Simulation summary

Task: estimate the r2SCAN+rVV10 result for the 4-layer hexagonal (4H) form of TbScO3 (P31c, stress-free) (remark: not checked against measurements; the 4H hexagonal cell's phonons weren't tested).
Answer: avg. bond distance for Tb 2.303 Å, effective number of nearest neighbors around Tb 5.7, avg. bond distance for Sc 2.100 Å and effective number of nearest neighbors around Sc 5.7